Q: What does DFT-r2SCAN give for the Al-Cl pair (Al on Ru's site and Cl off-centre on a vacant Ru site) in ruthenium metal in P6₃/mmc, #194 (96-site supercell, 3.08 Å apart, on lattice sites 2.65 Å apart, sharing no host neighbours, Cl beside 3 Ru)?
A: The d_min(Cl-Ru) is 2.32 Å and the distance of the chlorine atom from its nominal lattice position is 0.52 Å.